Computed values

transition-state theory on HSE06-D3(BJ)//r2SCAN+rVV10 with a ωB97M-V cluster correction predicts that the reaction O-SiH(NMe2)(OH)* + H2O → O-SiH(OH)2* + HNMe2 (co-reactant's ligand exchange; following O-H* + SiH(NMe2)3 → O-SiH(NMe2)2* + HNMe2 and then O-SiH(NMe2)2* + H2O → O-SiH(NMe2)(OH)* + HNMe2; the grafted Si is bonded to one O of the surface) on α-cristobalite SiO2(101) at a hydroxyl coverage of 4.9 nm⁻² (one OH per silanol Si) (lateral cell size 1.63 nm²) (remark: r2SCAN+rVV10 missed its lab check on barriers; a higher saddle may lie on the way) has a log10 of the rate constant of crossing the barrier in s⁻¹ (from the adsorbed state, 300 °C) of 4.4 and a log10 of the rate constant of crossing the barrier in s⁻¹ (from the adsorbed state, 400 °C) of 5.6.